{"formula": "free-standing (112) slab of tetragonal (P42/nmc) ZrO2 with 8 cation layers", "case": "hkl in the 3.6 × 3.6 × 5.2 Å cell setting, O → 2 F substitution at a coverage of 1 per 37 Å² on each surface", "xc": "PBEsol on r2SCAN+rVV10 geometries", "remark": "not checked against measurements; the bare film is only metastable; it may have no barrier to the lower form; only metastable", "reaction energy relative to the bare film per O replaced by 2 F, consuming HF and releasing H2O (negative if favorable) [eV]": -2.899}